First-principles data

We ran HSE06 on Gd3CuO6 (P-1, triclinic) and found that its calculated least direct gap is 2.50 eV and its calculated band gap with spin-orbit coupling is 2.15 eV.

We ran HSE06 on Ho4Zr3O12 (P-1, triclinic) (remark: 4f levels left out) and found that its calculated least direct gap is 6.01 eV.

When Tb2(CN2)3 (C2/m, monoclinic) is calculated with HSE06 (remark: 4f levels left out), the calculated least direct gap is 3.75 eV.

We ran HSE06 on As4S4 (C2/c) and found that its calculated least direct gap is 2.53 eV.